{"compound": "reaction AlI3* → AlI2* + I* on Al-terminated γ-TiAl(110) precovered with 8.8 Cl per nm²", "system": "surface cell area 1.37 nm²", "method": "harmonic transition-state theory on optB88-vdW//rev-vdW-DF2", "remark": "the same calculation in rev-vdW-DF2 missed its lab check on clean surfaces' barriers; the surface itself rearranges; the layer rearranges into a higher form than its reference, and a lower one may exist; the layer has a lower arrangement that the search missed; the search may have missed a lower arrangement of the layer; may include a further rebuilding of the surface; the layer is metastable; may be too fast, as any rise to the separated fragments isn't counted", "log10 of the forward rate constant in s⁻¹ (200 °C)": 6.4, "log10 of the forward rate constant in s⁻¹ (300 °C)": 7.5, "log10 of the forward rate constant in s⁻¹ (400 °C)": 8.2}
{"compound": "the reaction Co(tmeda)(C2H5)Cl* + H* → Co(tmeda)Cl* + C2H6* on Co(0001)", "system": "tmeda: tetramethylethylenediamine", "method": "rev-vdW-DF2", "remark": "this method puts whole depositions too far uphill; a pose with a barely broken bond is lower", "reaction energy (each species adsorbed separately) [eV]": -0.83}
{"compound": "RuSi", "space_group": "Pm-3m, #221", "system": "uniaxial strain ε_zz, z ⊥ (110), ε_xx = ε_yy = ε_xy = 0", "method": "DFT-r2SCAN", "remark": "not checked against measurements; in r2SCAN an instability sets in before the peak", "ideal strength in uniaxial strain (first peak of the true stress) [GPa]": 36.7, "engineering tensile strain at the peak stress [%]": 21, "ratio of the ideal strength to the longitudinal modulus": 0.088}
{"compound": "c-In2O3", "system": "Zr(In)-V(In), charge -1, spin 1/2, on the In site with 6 O at a mean 2.18 Å and the In site with 6 O at a mean 2.19 Å, about C1 symmetry, nucleus: In with 6 O at 2.14 to 2.20 Å, 4.51 Å from the atom with the most spin", "method": "r2SCAN on HSE06 geometries", "remark": "this charge is never the stable one; the isotropic part lacks core polarization", "isotropic ¹¹⁵In hyperfine coupling a [MHz]": -34.2, "axial ¹¹⁵In hyperfine coupling b (A∥ = a + 2b) [MHz]": 1.47}
{"compound": "*C2H5 → *C2H4 + *H on NiAl(100) (Al-terminated)", "method": "harmonic transition-state theory on rev-vdW-DF2", "remark": "this method missed its lab check on barriers", "log10 of the forward rate constant in s⁻¹ (200 °C)": 2.9, "log10 of the forward rate constant in s⁻¹ (300 °C)": 4.5, "log10 of the forward rate constant in s⁻¹ (400 °C)": 5.6, "log10 of the backward rate constant in s⁻¹ (300 °C, per site at unit coverages)": 0.6}
{"compound": "elementary step H2O2* → 2 OH* on an Mo(110) slab with 2.3 EtCp/nm² precoverage", "system": "surface cell area 1.75 nm²", "method": "harmonic transition-state theory on optB88-vdW//rev-vdW-DF2", "remark": "the same calculation in rev-vdW-DF2 missed its lab check on clean surfaces' barriers; any barrier to entering the layer is left out; no saddle, as the path falls straight to the products", "log10 of the reaction probability per collision from the gas (300 °C, if the layer doesn't block it)": 0.0}
{"compound": "4H-SiC", "system": "Ga(Si)-V(C), 4H polytype, -1 charge state, at the C site with 4 Si neighbors at 1.89 Å and the Si site with 4 C neighbors at 1.89–1.90 Å", "method": "DFT-r2SCAN", "remark": "the vacancy's electrons may be shared out unevenly", "Bader charge of Si (one atom 2.2 Å from the defect's centre) [e]": 1.80, "Bader charge of Si (one atom 2.3 Å from the defect's centre) [e]": 1.94, "Bader charge of Si (one atom 2.4 Å from the defect's centre) [e]": 1.95, "Bader charge of C (mean over 3 atoms 2.5 Å from the defect's centre) [e]": -2.53, "Bader charge of Si (one atom 2.9 Å from the defect's centre) [e]": 2.78, "Bader charge of C (mean over 2 atoms 3.1 Å from the defect's centre) [e]": -2.67}
{"compound": "AlAs", "system": "point defect Au(i), in the lowest-energy configuration along its migration path", "method": "DFT-PBEsol", "remark": "a rival form or path lies close; not checked against measurements", "relaxation volume (charge +1, Fermi level at the valence band top) [Å³]": 18.2, "relaxation volume (charge +1, Fermi level at the conduction band bottom) [Å³]": 14.4}
{"compound": "CH3C(CH)CH* → CH3C(C)CH* + H* on θ-CuAl2(101) (Al/Cu-terminated)", "method": "harmonic transition-state theory on optB88-vdW//rev-vdW-DF2", "remark": "the same calculation in rev-vdW-DF2 missed its lab check on barriers; the surface itself rearranges", "log10 of the forward rate constant in s⁻¹ (200 °C)": 0.5, "log10 of the forward rate constant in s⁻¹ (300 °C)": 2.7, "log10 of the forward rate constant in s⁻¹ (400 °C)": 4.2}
{"compound": "(-111) facet of monoclinic HfO2 with an added HF loading of 3.1 per nm² on the formerly bare surface", "system": "recoil ejection of HfF from the surface, E_recoil = 25.49 eV applied to HfF as a whole along the outward surface normal, 5 Hf-O surface bonds, Hf 2.23 Å below the topmost atom, 1.31 nm² cell, 0 K, single trajectory, desorbing fragment = kicked atoms and any ligands dragged along, minus those lost", "method": "r2SCAN molecular dynamics", "magnetic moment within the departing fragment's atomic spheres (at 10.3 fs) [μB]": 0.00, "magnetic moment within the departing fragment's atomic spheres (at 22.3 fs) [μB]": 0.00, "magnetic moment within the departing fragment's atomic spheres (at 32.8 fs) [μB]": 0.00, "magnetic moment within the departing fragment's atomic spheres (at 46.3 fs) [μB]": 0.00, "magnetic moment within the departing fragment's atomic spheres (at 61.3 fs) [μB]": 0.00, "magnetic moment within the departing fragment's atomic spheres (at 77.8 fs) [μB]": 0.00}
{"compound": "InP", "system": "S(P)-V(In), lowest formation energy configuration for each q", "method": "DFT-HSE06", "lowest principal value of the elastic dipole (positive if it expands the crystal) (charge -2, Fermi level at the valence band top) [eV]": -8.2, "middle principal value of the elastic dipole (positive if it expands the crystal) (charge -2, Fermi level at the valence band top) [eV]": -8.2, "highest principal value of the elastic dipole (positive if it expands the crystal) (charge -2, Fermi level at the valence band top) [eV]": -6.7}
{"compound": "TaSi2", "space_group": "P6222, #180", "system": "freestanding 1.75-nm-thick (0001)-oriented thin film, 8 atomic layers thick, [11-20] transport at 300 K, states projected onto atom-centered spheres", "method": "DFT-r2SCAN", "share of the ballistic conductance (layer 7 from the top, Ta/Si) [%]": 9.0, "share of the ballistic conductance (layer 8 from the top, Ta/Si) [%]": 24.7}
{"compound": "Ga vacancy with added 3 H near the interface of Al2O3 on As-terminated In0.5Ga0.5As(001)", "system": "d = 5.4 Å into In0.5Ga0.5As, interface 1: upper As-term. In0.5Ga0.5As(001)/Al2O3", "method": "HISS", "remark": "one site in one model; the defect moves or rebonds away from this site; not checked against measurements", "passivation reaction energy (negative if exothermic) exchanging atoms with H2 molecules (Fermi level at mid-gap of In0.5Ga0.5As) [eV]": -1.38}
{"compound": "Ti_i in Si-rich a-SiN:H with 13 at.% H", "system": "charge state q = +2, lowest-energy site per supercell, averaged over supercells", "method": "DFT-r2SCAN", "remark": "this method missed its lab check; the glass is a bond-switching model", "distance from Ti to its nearest atom [Å]": 1.83}
{"compound": "baddeleyite (ZrO2)", "system": "Cl(O)-V(O), charge +2, spin 1/2, on the O site with 3 Zr at a mean 2.09 Å and the O site with 3 Zr at a mean 2.09 Å, about C1 symmetry, nucleus: Zr with 5 O at 2.02 to 2.14 Å and 1 Cl at 2.43 Å, 3.61 Å from the atom with the most spin", "method": "r2SCAN on HSE06 geometries", "remark": "not checked against measurements; the sign means little, as η is near 1", "quadrupole coupling eQVzz/h of ⁹¹Zr [MHz]": 51.4}
{"compound": "H2 adsorbed on a Ru(0001) slab already carrying 1.9 Me-amd per nm²", "system": "1.59 nm² cell, Me-amd: N,N'-dimethylacetamidinate", "method": "optB88-vdW//rev-vdW-DF2", "remark": "the same calculation in rev-vdW-DF2 missed its lab check on clean surfaces", "adsorption energy (negative if bound) [eV]": -0.43}
{"compound": "Ga vacancy near the Al2O3/Ga-terminated GaAs(001) interface", "system": "d = 0.8 Å from interface 1 on the GaAs side, upper GaAs (001) face with cation termination contacting Al2O3, 2×As + 2×O coordination", "method": "TASK", "remark": "one site in one model; one charge is only metastable; the same calculation in HSE06 missed its lab check", "transition level above valence band of GaAs (0/-1) [eV]": -0.22}
{"compound": "gas-phase ligand exchange Ti(N(CH3)2)2Cl2 + SiH3N(CH3)2 → Ti(N(CH3)2)3Cl + SiH3Cl", "method": "ωB97M-V//ωB97X-D3(BJ)", "remark": "not checked against measurements", "reaction enthalpy at 298 K [kJ/mol]": 27.8, "Gibbs energy of reaction at 100 °C and 1 bar [kJ/mol]": 39.8, "Gibbs energy of reaction at 200 °C and 1 bar [kJ/mol]": 43.2, "Gibbs energy of reaction at 300 °C and 1 bar [kJ/mol]": 46.7, "Gibbs energy of reaction at 400 °C and 1 bar [kJ/mol]": 50.2}
{"compound": "α-cristobalite SiO2(101) with 4.9 single silanols per nm²", "system": "reaction O-H* + B(NMe2)3 → O-B(NMe2)2* + HNMe2 (first ligand exchange), 1.63 nm² cell", "method": "r2SCAN+rVV10", "zero-point correction to the activation barrier (from the adsorbed state) [eV]": 0.06, "zero-point correction to the transition-state energy (relative to the separated reactants) [eV]": 0.07, "zero-point correction to the adsorption energy before reaction [eV]": 0.01, "zero-point correction to the reaction energy (from the separated reactants to the separated products) [eV]": -0.02}
{"compound": "amorphous indium-zinc oxide (1:3 In:Zn)", "system": "In atom (bonded to 6 O at 2.09 to 2.47 Å), melt-quench model no. 7, without defects", "method": "HSE06 on r2SCAN geometries", "remark": "such values missed their lab check, which had only other elements; a learned potential made the glass; the sign means little, as η is near 1", "quadrupole coupling C_Q of ¹¹⁵In [MHz]": -214}
{"compound": "CO adsorbed on an amorphous Si3N4 surface carrying 4.3 F and 4.3 NH per nm²", "system": "associative (non-dissociative) adsorption at 0.86 nm⁻²", "method": "r2SCAN+rVV10", "remark": "one small patch, and a learned potential made the glass; the surface is metastable, as it has a lower form; at best metastable, as a reacted form is lower in r2SCAN+rVV10", "deformation energy of the surface [eV]": 0.00, "deformation energy of the adsorbate [eV]": 0.00, "interaction energy of the deformed adsorbate and surface [eV]": -0.25, "nonlocal dispersion term of the adsorption energy [eV]": -0.13, "zero-point energy change on adsorption [eV]": 0.02, "highest harmonic wavenumber of the adsorbate [cm-1]": 2196}
{"compound": "Ir(cyclo[C(CH2)CHCHCHCH])(chd) adsorbed on Ir(100)", "system": "chd: 1,3-cyclohexadiene", "method": "rev-vdW-DF2", "remark": "this method missed its lab check; an adsorbate's ring lies on the surface, and has nearly left its metal", "formation energy (against Ir(s), CH4(g) and H2(g)) [eV]": 8.21}
{"compound": "one Se atom on free-standing graphene with a four-atom hole (one C and its three neighbours)", "method": "r2SCAN+rVV10", "remark": "bonds of the sheet break open; a lower site may be missing; only between two bound sites, not for getting free", "zero-point correction to the barrier to pass through the sheet from where it lands [eV]": 0.00}
{"compound": "H3PO4-assisted hydrolysis of the Si–O bond in the SiO2 cluster model SiF3-OSi(OSiH3)3 in aqueous solution", "system": "explicit solvation by 3 further H2O, 1 mol dm⁻³ etchant, by an associative mechanism", "method": "PBE0-D3(BJ)/SMD//B3LYP-D4", "remark": "this method missed its lab check; in ωB97M-V/SMD it lies below a neighboring minimum, so is no barrier from that side", "Gibbs energy of the third transition state relative to the separated reactants (2 H transfers, 25 °C) [kJ/mol]": 23.2}
{"compound": "polar orthorhombic (Pca21) ZrO2 with N on 3.12% of the anion sites and compensating vacancies on 1.56% of the O sites", "system": "(001) film at 0% biaxial strain, Zr32O61N2 cell, uniform polarization reversal through the tetragonal structure", "method": "r2SCAN+rVV10", "remark": "this method missed its lab check; real films switch at far lower fields", "intrinsic coercive field from the path's steepest slope (forward) [MV/cm]": 9.2, "intrinsic coercive field from the path's steepest slope (backward) [MV/cm]": 6.5}
{"compound": "amorphous In-Ga-Zn oxide (In:Ga:Zn = 1:1:2)", "system": "Zn atom (neighbours O at 1.95, 1.98, 2.04 and 2.10 Å; nearest metal Zn at 2.85 Å; 3.1 Å from the defect) at an O vacancy with one H 4.7 Å away (charge 0; as H on metal; the missing O was bonded to 1 In and 2 Zn; the metals nearest to the vacant site are In at 1.6 Å, Zn at 2.2 Å, Zn at 2.4 Å, Zn at 3.1 Å and Ga at 3.4 Å)", "method": "DFT-r2SCAN", "remark": "a learned potential made the glass; it may ionize in a larger cell; this form is never the stable one in HSE06", "net s spin on the atom (in its PAW sphere) [electrons]": 0.001, "net p spin on the atom (in its PAW sphere) [electrons]": 0.000, "net d spin on the atom (in its PAW sphere) [electrons]": 0.000}
{"compound": "single arsenic vacancy near the interface of fully strained In0.5Al0.5As on (001)-oriented In0.5Ga0.5As", "system": "0.7 Å into the In0.5Ga0.5As from interface 1, at a site bonded to 1 Al + 1 Ga + 2 In, Fermi level at the VBM of In0.5Ga0.5As, against grey As", "method": "HISS", "remark": "one site in one model; the defect moves or rebonds away from this site; not converged with the cell's size; not checked against measurements", "formation energy (charge -3) [eV]": 7.24}
{"compound": "gaseous BMe(OMe)", "system": "name: methoxo(methyl)boron", "method": "G0W0@ωB97X-D3(BJ)//ωB97X-D3(BJ)", "remark": "not checked against measurements", "binding energy of occupied level 13 (counted from the highest, with levels of like energy grouped) [eV]": 32.1}
{"compound": "the reaction HfNF* → HfN* + F* on Hf/N-terminated HfN(100)", "method": "rev-vdW-DF2", "remark": "this method puts whole depositions too far uphill", "reaction energy (each species adsorbed separately) [eV]": 0.40}
{"compound": "anatase TiO2 (I41/amd) containing 1.8×10²¹ cm⁻³ substitutional Sb on Ti sites (6.25% site fraction)", "system": "periodic neutral impurities, r2SCAN lattice of the undoped host, spin-orbit coupling neglected", "method": "HSE06 on r2SCAN geometries", "remark": "not checked against measurements", "shift of the valence band edge on doping (aligned at the host's cores) [eV]": -0.156, "spectral weight kept by the valence band edge [%]": 98, "share of the valence band edge on Sb [%]": 0.3, "shift of the conduction band edge on doping (aligned at the host's cores) [eV]": -0.059, "spectral weight kept by the conduction band edge [%]": 90, "share of the conduction band edge on Sb [%]": 0.1}
{"compound": "ZrSi2", "space_group": "Cmcm, #63", "system": "point defect Ir(i)", "method": "DFT-r2SCAN", "Bader charge of Ir [e]": -2.99, "magnetic moment of Ir [μB]": 0, "relaxation volume [Å³]": 18.1, "shortest Ir-Si distance [Å]": 2.31, "shortest Ir-Zr distance [Å]": 2.95}
{"compound": "an NbOI2-type monolayer of NbOClI (Cl and I on alternate bridges, with the metals paired across Cl)", "system": "in a form that is antipolar, with alternate rows of cells reversed, on the polar form's lattice", "method": "DFT-PBEsol", "remark": "not checked against measurements", "energy relative to the polar form [meV per 8-atom cell]": -0.1}